Simulation summary

Crystal; Symmetry; Case; Functional; Remark; Result
TiB2 (titanium diboride); P6/mmm, #191; N_{i}, a further low-energy defect structure, 2 B adjacent to the N atom, which lies 1.10 Å from the closest ideal B site; RPBE on rescaled r2SCAN geometries; not checked against measurements; E − E_min, E_min being r2SCAN's most stable N site (2 B neighbours, host B off its ideal sites), without zero-point correction 0.07 eV
Ta2N (ditantalum nitride); P-31m, #162; Cl_{i}, another low-energy site, Cl coordinated by 6 Ta and 1 N, host N displaced off its lattice sites, 2.06 Å from the nearest ideal Ta site; r2SCAN; "not checked against measurements; the lowest interstitial has a host atom off its site, which may take a high barrier to reach"; relative energy E_rel with respect to the site most favoured by r2SCAN (Cl with 6 Ta and 1 N neighbours, host N pushed off its lattice site, no zero-point correction) 0.08 eV